First-principles data

orthorhombic Co$_{6}$Fe$_{3}$Al$_{2}$In (space group Immm), -2.25% uniaxial strain along [100]
functional: PBEsol
distance from indium to the furthest atom in its first coordination sphere: 2.922 Å
mean transverse strain ε$_{trans}$: 0.718 %

monoclinic WSe$_{3}$O$_{12}$ (space group C2), +2% uniaxial strain along [001]
functional: HSE06
theoretical direct band gap: 1.521 eV
energy difference ΔE with respect to the unstrained lattice: 2.878 meV atom⁻¹
uniaxial stress (+ tensile, − compressive): 5.184 GPa

Ca2Co2SiN (space group Immm), -0.5% biaxial strain in the (010) plane
functional: PBEsol
DOS within ~0.2 eV of E$_{F}$: 0.520 states/eV per atom
energy difference ΔE with respect to the unstrained lattice: 0.482 meV atom⁻¹
average in-plane normal stress (+ tensile, − compressive): -0.923 GPa

trigonal CaPdPO$_{6}$ (space group P312)
functional: SevenNet-0 (machine-learned potential)
elastic constant C$_{44}$: 33.39 GPa
Poisson's ratio from the Hill-averaged bulk and shear moduli: 0.336
aggregate compressional wave velocity V$_{P}$: 6.278 km/s
polycrystalline shear wave velocity: 3.123 km/s
θ$_{D}$ from elastic constants: 457.3 K

FeBr2 (space group C2/m), on the lattice of MnBr2
functional: HSE06
remark: doubtful
theoretical bandgap: 3.09 eV

orthorhombic Ca$_{3}$CdO$_{4}$ (space group Pmmm)
functional: DD-r2SCANH
theoretical direct band gap: 5.083 eV

monoclinic La$_{3}$CuO$_{6}$ (space group P2/m)
functional: PBEsol
remark: doubtful
effective mass of electrons: 2.57 m0

AgC2N3 (space group Pnma), at 6 GPa
functional: r2SCAN
hole conductivity effective mass (directional harmonic mean): 2.425 m0